Simulation summary

Crystal  Symmetry  Case  Theory  Remark  Result
B2CCe  R-3m, no. 166  (0001) facet, terminated by Ce over Ce and B6C3  DFT-r2SCAN  -  work function φ 2.89 eV
CoPPd  P4/nmm, no. 129  neutral palladium vacancy defect, Pd-rich limit  DFT-r2SCAN  -  formation energy 0.99 eV
BaS4W  P2_1/c, no. 14  (010) facet, terminated by S over S and S  r2SCAN+rVV10  -  displacement of surface sulfur atoms away from the middle of the slab 0.02 Å
Tl3VSe4  I-43m  Ce on Tl's site, in the growth that favours it most  r2SCAN+rVV10 with HSE06 band edges  -  defect formation energy at the valence band maximum (q = +3) -1.09 eV; defect formation energy at the valence band maximum (q = +2) -0.94 eV; defect formation energy at the valence band maximum (q = +1) 0.19 eV; defect formation energy at the valence band maximum (q = 0) 1.73 eV; defect formation energy at the valence band maximum (q = -1) 3.35 eV; defect formation energy at the valence band maximum (q = -2) 5.90 eV
Ca6Se8Zr  Fm-3m, no. 225  (210) facet, terminated by Se over 2 Ca (out of Ca2ZrSe2), Se, Ca2Se2 (out of Ca4Se2) and Se, from the bulk band edges  DFT-HSE06  -  ionization potential 5.36 eV
wurtzite-derived Mg2N3P  -  nitrogen vacancy defect, site 8b, x/a = 0.14, y/b = 0.2, z/c = 0.55  r2SCAN with HSE06 band edges  further charges may be stable  number of unpaired electrons in the +2 charge state 1; number of unpaired electrons in the +1 charge state 0.00; number of unpaired electrons in the 0 charge state 1; number of unpaired electrons in the -1 charge state 0.00; number of unpaired electrons in the -2 charge state 1; number of unpaired electrons in the -3 charge state 0.00
periclase (MgO)  -  defect pair of a magnesium vacancy defect and a lithium-on-magnesium substitution  DFT-r2SCAN  -  E_b (Li_Mg^- + v_Mg^0 → (Li_Mg-v_Mg)^-, > 0 is attractive) 0.02 eV; E_b (Li_Mg^- + v_Mg^- → (Li_Mg-v_Mg)^2-, > 0 is attractive) -0.40 eV; E_b (Li_Mg^- + v_Mg^2- → (Li_Mg-v_Mg)^3-, > 0 is attractive) -0.94 eV
wurtzite OZn  P6_3mc, no. 186  defect pair of a chlorine-on-oxygen substitution and an aluminum-on-zinc substitution  PBE0  -  E_b (Al_Zn^+ + Cl_O^+ → (Al_Zn-Cl_O)^2+, > 0 is attractive) -0.90 eV